DFT results

[r2SCAN+rVV10] CaCoCu2 (R3m): net moment = 0.43 μB per atom
[PET-OMAD-S (machine-learned potential)] tetragonal AgRbTe (P4/nmm): bulk modulus = 22 GPa
[DFT-PBEsol] monoclinic GaInCdSe2Te2 (C2), uniaxially strained by +1.2% along [001] (remark: doubtful): static permittivity = 12.3
[DFT (LDA)] MgYAu2 (Fm-3m): elastic constant C44 = 19.69 GPa, Poisson's ratio (Hill average) = 0.408, longitudinal speed of sound in a polycrystal = 3.489 km/s, transverse speed of sound in a polycrystal = 1.377 km/s, elastic Debye temperature = 172.8 K